DFT results

formula & space group & case & theory & remark & result \\
\hline
cuprite-type Ag2O (111) & - & slab thickness = 5.6 Å & GGA-PBE & - & electron affinity 4.72 eV \\
ordered In0.6Ga0.4P0.8As0.2 (11-20) & R3m & slab thickness = 6.2 Å & GGA-PBE & - & surface energy 0.57 J/m² \\
ordered Hf0.5Ti0.5SeTe & P3m1 & neutral Ti-on-Hf antisite defect (TiHf), pure-element reservoirs, 24-atom supercell & r²SCAN+rVV10 & doubtful: it includes the strain energy of another functional's geometry & formation energy 0.53 eV \\
Ba3Al2Si2 & Immm & Ge substituting for Si, 25% Ge & GGA-PBEsol & - & density of states within about 0.4 eV of the Fermi level 0.528 states/eV per atom \\
HfSnO4 & Cmmm & - & HSE06@PBE & - & calculated smallest direct gap 4.174 eV \\
α-GeTe & R3m & (11-20) surface, 4.2 Å film & PET-OMat-S (machine-learned potential) & - & surface energy 0.19 J/m² \\
GeSi2O6 & C2 & Al on the Si site (AlSi), with 12.5% aluminum & PBE+D3(BJ) & - & net spin moment of the cell 1 μB; largest spin moment on one atom 0.232 μB \\
W4Te3SSe4 & Pm & - & r²SCAN & doubtful: it includes the strain energy of another functional's geometry & formation energy -0.43 eV per atom \\